DFT results

NH3 adsorbed on Si(100)-(2×1), with one OH and one H on each dimer, and every OH on the same side of the row, coverage 0.85 per nm², intact / r2SCAN+rVV10 / length of the shortest O-H···N H-bond, measured from the surface H atom to the acceptor 1.65 Å / maximum adsorption-induced N–H bond length change 0.006 Å
HCl on bare low-quartz SiO2(0001) with siloxane bridges, coverage 0.70 per nm², intact / r2SCAN+rVV10 / closest H···O hydrogen-bonding contact, adsorbate Cl-H as donor 2.28 Å / maximum adsorption-induced Cl–H bond length change 0.005 Å
iPrOH adsorbed on Si0.5Ge0.5(100)-(2×1), with one Cl on each dimer atom, coverage 0.82 per nm², intact / r2SCAN+rVV10 (remark: one random arrangement of the alloy) / closest H···Cl hydrogen-bonding contact, adsorbate O-H as donor 2.26 Å / maximum adsorption-induced C–O bond length change 0.012 Å
N2/hydroxylated anatase TiO2(001), terminal OH density 4.7 nm⁻², coverage 0.78 per nm², intact / r2SCAN+rVV10 (remark: the real surface's reconstruction is left out) / length of the shortest O-H···N H-bond, measured from the surface H atom to the acceptor 2.21 Å / largest change in N-N bond length on adsorption 0.000 Å
HNMe2 adsorbed on β-Si3N4(0001) with 6.0 OH and 6.0 NH per nm², coverage 0.67 per nm², intact / r2SCAN+rVV10 (remark: the surface is metastable, as it has a lower form) / length of the shortest O-H···N H-bond, measured from the surface H atom to the acceptor 1.51 Å / maximum adsorption-induced C–N bond length change 0.013 Å
1,2,4-triazole adsorbed on amorphous Si2N2O with 1.7 NH2, 3.4 OH and 3.4 NH per nm², coverage 0.85 per nm², intact / r2SCAN+rVV10 (remark: one small patch, and a learned potential made the glass; the surface is metastable, as it has a lower form) / closest H···O hydrogen-bonding contact, adsorbate N-H as donor 1.71 Å / maximum adsorption-induced N–H bond length change 0.027 Å / maximum adsorption-induced C–N bond length change -0.009 Å / largest change in N-N bond length on adsorption -0.005 Å
HCl(ads) on freestanding ML-MoSe2, coverage 0.66 per nm², intact / r2SCAN+rVV10 / closest H···Se hydrogen-bonding contact, adsorbate Cl-H as donor 2.54 Å / maximum adsorption-induced Cl–H bond length change 0.011 Å
H2O2 on O-terminated TiN(111), with 1 ML O in the next-layer N sites and 1/3 of the O atoms capped by H, coverage 1.08 per nm², intact / r2SCAN+rVV10 (remark: an idealized termination; at best metastable, as a reacted form is lower in r2SCAN+rVV10) / r_min(H···O), hydrogen bond O–H···O with adsorbate as H donor 1.76 Å / maximum adsorption-induced O–H bond length change 0.019 Å / largest change in O-O bond length on adsorption 0.001 Å
SO2Cl2/hydroxylated α-Al2O3(0001), bridging OH density 15.3 nm⁻², coverage 0.73 per nm², intact / r2SCAN+rVV10 / d_min(H···O) for O-H···O hydrogen bonds donated by the surface 2.15 Å / maximum adsorption-induced S–Cl bond length change -0.014 Å / maximum adsorption-induced S–O bond length change 0.004 Å
SiMe3(NMe2) adsorbed on Ge(100)-(2×1), with one OH and one H on each dimer, and every OH on the same side of the row, coverage 0.78 per nm², intact / r2SCAN+rVV10 / length of the shortest O-H···N H-bond, measured from the surface H atom to the acceptor 1.67 Å / maximum adsorption-induced Si–N bond length change 0.034 Å / maximum adsorption-induced Si–C bond length change -0.016 Å / maximum adsorption-induced C–N bond length change 0.014 Å
W(CO)6 adsorbed on amorphous HfO2 with 6.7 OH per nm², coverage 0.84 per nm², intact / r2SCAN+rVV10 (remark: one small patch, and a learned potential made the glass) / d_min(H···O) for O-H···O hydrogen bonds donated by the surface 2.13 Å / maximum adsorption-induced W–C bond length change 0.011 Å
Si(nPr)(OMe)3 adsorbed on 4H-SiC(0001), with one OH on each top Si atom, coverage 0.56 per nm², intact / r2SCAN+rVV10 (remark: an idealized termination) / d_min(H···O) for O-H···O hydrogen bonds donated by the surface 1.91 Å / maximum adsorption-induced Si–O bond length change 0.010 Å